Computed values

compound	case	method	remark	closest-contact distance between adsorbate C and surface Cl atoms not bonded to each other [Å]
EtCOOH adsorbed on Si(100)-(2×1), with one Cl on each dimer atom	coverage 0.85 per nm², intact	r²SCAN+rVV10	at best metastable, as a reacted form is lower in r2SCAN+rVV10	3.27